ScCs2I5 [P4/mmm, tetragonal] by HSE06 hybrid DFT → a-axis lattice constant 8.464 Å, lattice parameter c 5.780 Å, theoretical density 3.791 g cm⁻³, average distance from each atom to its closest neighbor 3.196 Å, minimum first-shell distance around I 2.871 Å, distance from iodine to the furthest atom in its first coordination sphere 2.890 Å
SnCdK2I6 [R3, rhombohedral], +2% equibiaxial strain in (0001) by HSE06 hybrid DFT → a-axis lattice constant 8.573 Å, lattice parameter c 20.65 Å, theoretical density 4.058 g cm⁻³, average distance from each atom to its closest neighbor 3.153 Å, minimum first-shell distance around Cd 2.964 Å, distance from cadmium to the furthest atom in its first coordination sphere 3.125 Å
Ge2PtSe2Te2 [C2/m, monoclinic] by rev-vdW-DF2 → a-axis lattice constant 11.54 Å, b lattice parameter 3.874 Å, lattice parameter c 8.863 Å, theoretical density 7.101 g cm⁻³, average distance from each atom to its closest neighbor 2.553 Å, ∠(a, c) of the conventional cell 117.2 °
CrTa11 [Cmmm, orthorhombic], +0.8% equibiaxial strain in (100) by r2SCAN meta-GGA → a-axis lattice constant 4.588 Å, b lattice parameter 13.99 Å, lattice parameter c 6.611 Å, theoretical density 15.99 g cm⁻³, average distance from each atom to its closest neighbor 2.793 Å, minimum first-shell distance around Cr 2.765 Å
ZnCr [P4/nmm, tetragonal], ↑↓↑↓ spin order by DFT (PBEsol) → a-axis lattice constant 2.924 Å, lattice parameter c 5.843 Å, theoretical density 7.803 g cm⁻³, average distance from each atom to its closest neighbor 2.437 Å
HfSTe [R-3m, rhombohedral], under 6 GPa pressure by r²SCAN+rVV10 → a-axis lattice constant 3.682 Å, lattice parameter c 36.05 Å, theoretical density 7.958 g cm⁻³, average distance from each atom to its closest neighbor 2.614 Å, minimum first-shell distance around Hf 2.498 Å, distance from hafnium to the furthest atom in its first coordination sphere 2.498 Å
murdochite-type MnMg6O8 by DFT (PBEsol) → a-axis lattice constant 8.374 Å, theoretical density 3.719 g cm⁻³, average distance from each atom to its closest neighbor 2.008 Å [lab value: a = 8.381 Å (ordered defect rock salt, cubic)]
Ti3Ca4O10 [I4/mmm, tetragonal], under 20 GPa pressure by HSE06 hybrid DFT → a-axis lattice constant 3.724 Å, lattice parameter c 26.31 Å, theoretical density 4.223 g cm⁻³, average distance from each atom to its closest neighbor 1.988 Å, minimum first-shell distance around Ti 1.862 Å, distance from titanium to the furthest atom in its first coordination sphere 1.907 Å
Pb3Sn2HgTe6 [C2/m] by r2SCAN meta-GGA → a-axis lattice constant 19.91 Å, b lattice parameter 4.525 Å, lattice parameter c 8.999 Å, theoretical density 7.678 g cm⁻³, average distance from each atom to its closest neighbor 3.158 Å, ∠(a, c) of the conventional cell 103.1 °
PtFeBaO6 [P-31c, trigonal], spin-restricted by r2SCAN meta-GGA → a-axis lattice constant 5.118 Å, lattice parameter c 11.23 Å, theoretical density 6.310 g cm⁻³, average distance from each atom to its closest neighbor 1.949 Å
scheelite-type WPbO4 [I4_1/a, tetragonal] by HSE06 hybrid DFT → a-axis lattice constant 5.503 Å, lattice parameter c 12.11 Å, theoretical density 8.240 g cm⁻³, average distance from each atom to its closest neighbor 1.927 Å, minimum first-shell distance around O 1.786 Å, distance from oxygen to the furthest atom in its first coordination sphere 1.786 Å [lab value: a = 5.45, c = 12.03 Å (H0_4), density = 8.28 g/cm³ (tetragonal)]
Cd2TeSO8 [P-4m2, tetragonal], under 0.5 GPa pressure by DFT (PBEsol) (remark: doubtful: the cell may not be fully relaxed) → a-axis lattice constant 6.280 Å, lattice parameter c 8.104 Å, theoretical density 2.662 g cm⁻³, average distance from each atom to its closest neighbor 1.720 Å, minimum first-shell distance around Cd 2.105 Å, distance from cadmium to the furthest atom in its first coordination sphere 2.123 Å
Hf5Mn4Cu [P4/mmm] by DFT (PBEsol) → a-axis lattice constant 3.131 Å, lattice parameter c 15.79 Å, theoretical density 12.61 g cm⁻³, average distance from each atom to its closest neighbor 2.697 Å, minimum first-shell distance around Mn 2.657 Å, distance from manganese to the furthest atom in its first coordination sphere 2.727 Å
Al5P2As3 [I-4m2, tetragonal], under 1 GPa pressure by HSE06 hybrid DFT → a-axis lattice constant 3.940 Å, lattice parameter c 27.83 Å, theoretical density 3.240 g cm⁻³, average distance from each atom to its closest neighbor 2.407 Å, minimum first-shell distance around Al 2.378 Å, distance from aluminum to the furthest atom in its first coordination sphere 2.436 Å
Sc5SiTe4 [I4/m, tetragonal], +4.5% equibiaxial strain in (001) by r2SCAN meta-GGA → a-axis lattice constant 9.662 Å, lattice parameter c 5.683 Å, theoretical density 4.778 g cm⁻³, average distance from each atom to its closest neighbor 2.745 Å, minimum first-shell distance around Sc 2.617 Å, distance from scandium to the furthest atom in its first coordination sphere 3.486 Å
Ru2CuNi2Co2 [Pm, monoclinic] by r2SCAN meta-GGA → a-axis lattice constant 4.474 Å, b lattice parameter 2.558 Å, lattice parameter c 14.61 Å, theoretical density 9.994 g cm⁻³, average distance from each atom to its closest neighbor 2.500 Å, ∠(a, c) of the conventional cell 95.22 °